With HSE06 on r2SCAN+rVV10 geometries, we obtain for a substrate-free Hf0.5Zr0.5O2 film with a thickness of 8 cation layers, cut parallel to the (001) plane of the polar Pca21 crystal (spontaneous polarization along c, Hf/Zr/Hf/Zr plane sequence, 1 OH⁻/26 Å² added to the + face, 1 H⁺/26 Å² to the − face) (remark: not checked against measurements; rough, as the bare film leaves this phase) a ΔE per surface charge pair added by H2O uptake, vs. the bare slab (negative if favorable) of -0.811 eV.